Computed values

indium gallium oxide (amorphous, 1 In per 2 Ga), In atom (bonded to 5 O at 2.05 to 2.32 Å), quenched structure 5, no defects
functional: LAK on r2SCAN geometries
remark: such values missed their lab check, which had only other elements; a learned potential made the glass
¹¹⁵In NMR quadrupolar coupling parameter C_Q: -285 MHz